Simulation summary

With r2SCAN+rVV10, we obtain for orthorhombic Pbcn Hf0.25Zr0.75O2 (fully relaxed, single Zr24Hf8O64 SQS) a Bader charge of Hf (average) of 2.74 e, a Bader charge of Zr (average) of 2.70 e and a Bader charge of O (average) of -1.36 e.
Calculations on tetragonal Hf0.5Zr0.5O2 (P42/nmc) whose O sites are 6.25% vacant, uncompensated (fully relaxed, single Hf16Zr16O60 SQS) with r2SCAN+rVV10 yield a Bader charge of Hf (average) of 2.73 e, a Bader charge of Zr (average) of 2.41 e and a Bader charge of O (average) of -1.37 e.